YAG (Al₅Y₃O₁₂), Asᵢ defect; r²SCAN (remark: this charge state isn't settled); nearest-neighbour distance d_NN of As (neighbour: O), charge +5 1.75 angstrom; nearest-neighbour distance d_NN of As (neighbour: O), charge +3 1.73 angstrom; nearest-neighbour distance d_NN of As (neighbour: O), charge +1 1.85 angstrom; nearest-neighbour distance d_NN of As (neighbour: O), charge -1 1.88 angstrom